InGaZnO4 (amorphous), Ga atom (bonded to 5 O; to 4 O without the defect; 3.83 Å from the defect) at an O vacancy (charge +2; the missing O was bonded to 2 Ga and 1 Zn; nearest metals Zn at 1.8 Å, Ga at 2.2 Å, Ga at 2.3 Å, Zn at 2.9 Å and Zn at 3.4 Å) by LAK on r2SCAN geometries (remark: such values missed their lab check; a learned potential made the glass; the sign means little, as η is near 1) → ⁷¹Ga quadrupole coupling constant (C_Q) 16.9 MHz
gaseous MoOF2, 10 Pa in 100 Pa N2 by unimolecular rate theory on CCSD(T)//PBE0-D3(BJ) (remark: the same calculation in ωB97M-V missed its lab check on main-group rates) → decadic logarithm of the maximum total rate coefficient for single-step unimolecular decomposition in s⁻¹ at 100 °C -59.4, decadic logarithm of the maximum total rate coefficient for single-step unimolecular decomposition in s⁻¹ at 200 °C -44.1, decadic logarithm of the maximum total rate coefficient for single-step unimolecular decomposition in s⁻¹ at 300 °C -34.2, decadic logarithm of the maximum total rate coefficient for single-step unimolecular decomposition in s⁻¹ at 400 °C -27.3
β-Si3N4 (P63/m), N on Si's site, net spin 1 μB at charge +2 and 0 μB at charge +1 by DD-r2SCAN (remark: a lower electronic state was found; such values missed their lab check) → E_rel (q = +1, from the q = +2 geometry) 1.39 eV
AlH2(Me-amd)(ads) on Ni(111), Me-amd: N,N'-dimethylacetamidinate by detailed balance with unit sticking on optB88-vdW//rev-vdW-DF2 (remark: the same calculation in rev-vdW-DF2 missed its lab check on binding energies; some starts fell apart, so it may be short-lived) → desorption rate constant at 200 °C, log10(k/s⁻¹) -1.9, desorption rate constant at 300 °C, log10(k/s⁻¹) 1.9, desorption rate constant at 400 °C, log10(k/s⁻¹) 4.5